Calculated properties

When NiPd<sub>2</sub>Fe (space group P4/mmm) (+2% (001) biaxial strain, out-of-plane dimension fixed) is calculated with HSE03, the net spin moment is 1.3 μ_B/atom. We ran rev-vdW-DF2 on Ti<sub>3</sub>VSe<sub>8</sub> (space group P-3m1) and found that its net spin moment is 0.1 μ_B/atom.